Simulation summary

Compound  Space group  Case  experiment  Functional  Remark  Result
trigonal MoNbS4  P-3m1, no. 164  (0001)-plane biaxial strain: +1.6%, cell clamped out of plane  -  PBE+D3(BJ)  -  strain energy per atom 6.865 meV per atom; average of the two in-plane principal stresses (tension taken as positive) 3.969 GPa
orthorhombic MnLi2Cl4  Fmmm, no. 69  -  -  DFT (PBE)  -  a 7.265 Å; cell parameter along the b axis 7.267 Å; lattice constant c 10.48 Å; D_calc 2.529 g cm⁻³; average nearest-neighbor distance ⟨dNN⟩ 2.524 Å; d_min(Li–first shell) 2.574 Å
ReWMo2O12  I4mm  -1.2% uniaxial strain along [001]  -  DFT (PBEsol)  -  mean density of states in a window of roughly ±0.4 eV centred on EF 0.135 states/eV per atom; uniaxial stress σ (positive in tension) -2.828 GPa
Sc2TeSe  P3m1  -  -  DFT (r2SCAN)  -  mean density of states in a window of roughly ±0.4 eV centred on EF 0.543 states/eV per atom
hexagonal GaAl3N4  P63mc, no. 186  -  -  DFT (PBE)  -  average volume per atom 10.9 Å³ per atom
monoclinic Sn3AgAu  C2, no. 5  +1.5% uniaxial deformation along [100]  -  DFT (PBEsol)  -  computed bandgap energy 0.00 eV
orthorhombic AlB3P4  Imm2, no. 44  -  -  GFN1-xTB (tight binding)  -  average volume per atom 18.8 Å³ per atom
tetragonal Ba2PTaO6  P4/mmm, no. 123  -  -  revPBE  doubtful: it includes the strain energy of another functional's geometry  enthalpy of formation -2.20 eV per atom
BaCaHfZrO6  Pmmm  -  -  DFT (PBEsol)  -  average volume per atom 14.1 Å³ per atom
cubic SnW4V4Si3  P-43m, no. 215  -  -  PET-OMat-S (machine-learned potential)  without LO-TO splitting  highest Γ-point phonon frequency 263 cm^-1
WMo3S6Se2  Cm  +4.5% biaxial strain in the (100) plane  -  r2SCAN+D3(BJ)  -  strain energy per atom 58.85 meV per atom; average of the two in-plane principal stresses (tension taken as positive) 10.69 GPa
tetragonal Mn2Lu3O7  I4/mmm, no. 139  -  -  PBE+U  -  a 3.856 Å; lattice constant c 19.58 Å
Cr3InO4Cl4  -  two-dimensional structure, under an in-plane biaxial strain of -1.5%  -  DFT (PBEsol)  doubtful  electron affinity χ 4.37 eV
orthorhombic HfSi2O6  C222, no. 21  -  -  DFT (LDA)  -  conduction-band effective mass 0.57 m_e
orthorhombic LiSb2  Cmcm, no. 63  -  -  PET-MAD-S 1.6 (machine-learned potential)  -  average volume per atom 25.2 Å³ per atom
trigonal IrAg6Co5  P3m1, no. 156  -  -  DFT (PBE)  -  mean density of states in a window of roughly ±0.4 eV centred on EF 0.873 states/eV per atom; spin polarisation near the Fermi level -52.82 %; largest on-site spin moment 1.873 μ_B
monoclinic Mo4SSe7  Pm, no. 6  [100] axis strained by +2.4%, remaining dimensions unchanged  -  GFN1-xTB (tight binding)  doubtful: it relaxed to a cell whose proportions differ from the given one's by over 8%  mh* (harmonic average over directions) 1.258 m_e; strain energy per atom 4.388 meV per atom; uniaxial stress σ (positive in tension) 2.848 GPa
orthorhombic SnPbPF  Amm2, no. 38  -  -  DFT (PBEsol)  doubtful: it includes the strain energy of another functional's geometry  enthalpy of formation -0.60 eV per atom
WMoO6  -  sheet, +4.5% biaxial strain in its plane  -  DFT (PBE)  -  strain energy per atom 31.31 meV per atom; mean in-plane stress (σxx + σyy)/2 (negative in compression) 5.440 N/m
monoclinic PtVSSe3  Pm, no. 6  -  -  PBE+D3(BJ)  -  a 5.495 Å; cell parameter along the b axis 3.556 Å; lattice constant c 5.877 Å; D_calc 7.450 g cm⁻³; average nearest-neighbor distance ⟨dNN⟩ 2.424 Å; ∠(a, c) of the conventional cell 91.64 °
rhombohedral ZnHgTe2  R3m, no. 160  fixed CdZnTe2 cell  -  DFT (LDA)  -  B0 51 GPa
orthorhombic Zr2SiPb  Pmn21, no. 31  -2% uniaxial deformation along [010]  -  MACE-MPA-0 (machine-learned potential)  -  strain energy per atom 2.070 meV per atom; uniaxial stress σ (positive in tension) -1.608 GPa
Ti2Nb3WN6  P3m1  -  -  SevenNet-l3i5 (machine-learned potential)  -  VRH shear modulus G 32.97 GPa; VRH Young's modulus 94.57 GPa; c11 309.7 GPa; c12 182.9 GPa; c13 221.8 GPa; c33 276.6 GPa
rhombohedral perovskite potassium niobate  -  P = 4 GPa  -  HSE06@PBE  -  computed smallest direct gap 4.627 eV
tetragonal vanadium dioxide  I41/amd, no. 141  -  -  DFT (PBE)  -  mean density of states in a window of roughly ±0.2 eV centred on EF 0.668 states/eV per atom; spin polarisation near the Fermi level 98.86 %; largest on-site spin moment 0.865 μ_B; total energy with respect to the I4/mmm structure 48.27 meV per atom
rhombohedral CoCrCl3Br3  R3, no. 146  -  -  DFT (LDA)  -  largest on-site spin moment 2.587 μ_B; mh* (harmonic average over directions) 3.013 m_e
zinc indium sulfide  -  two-dimensional structure  -  revPBE  doubtful  work function Φ 4.25 eV
rhombohedral potassium arsenite  R-3m, no. 166  -  -  DFT (PBE)  without LO-TO splitting  highest Γ-point phonon frequency 428 cm^-1
8H-silicon carbide  -  (10-10)-plane biaxial strain: +3%  unstrained SiC (α, wurtzite, P63mc): electron mass = 0.6 m_e  DFT (LDA)  -  conduction-band effective mass 0.39 m_e
pyrochlore La2Ti2O7  Fd-3m  +3% biaxial strain in the (001) plane  -  DFT (r2SCAN)  -  mh* (harmonic average over directions) 0.668 m_e; strain energy per atom 21.48 meV per atom; average of the two in-plane principal stresses (tension taken as positive) 8.842 GPa
trigonal Al3AsSb2  P3m1, no. 156  -  -  DFT (PBE)  -  mh* (harmonic average over directions) 0.167 m_e; VRH shear modulus G 31.23 GPa; VRH Young's modulus 78.44 GPa; c11 99.37 GPa; c12 32.00 GPa
monoclinic indium monoselenide  C2/m, no. 12  -  InSe (phase not stated): band gap = 1.3 eV (298 K, direct, bulk)  DFT (r2SCAN)  -  computed bandgap energy 0.88 eV